DFT results

| Formula | Space group | Theory | Result |
|---|---|---|---|
| Bi2Ag3Cs3 | R-3m | r2SCAN+rVV10 | electrons per atom (filled shells, Cs 5p) 6.0; band centre from the valence band top (filled shells, Cs 5p) -9.30 eV; electrons per atom (filled shells, Ag 4d) 9.9; band centre from the valence band top (filled shells, Ag 4d) -3.84 eV; electrons per atom (filled shells, Bi 6s) 1.8; band centre from the valence band top (filled shells, Bi 6s) -10.01 eV |
| Ni2YGe | R-3m | r²SCAN | electrons per atom (filled shells, Y 4d) 2.0; band centre from the Fermi level (filled shells, Y 4d) -2.58 eV; electrons per atom (filled shells, Ni 3d) 8.9; band centre from the Fermi level (filled shells, Ni 3d) -2.11 eV; electrons per atom (filled shells, Ge 4s) 1.4; band centre from the Fermi level (filled shells, Ge 4s) -9.79 eV |